1. aqueous [TaF5(OH)]⁻ ion, octahedral, spin multiplicity 1: B3LYP-D4/C-PCM with no outer waters shortest bonded Ta–F distance 1.941 Å, longest bonded Ta–F distance 1.960 Å, d(Ta–OH) 1.880 Å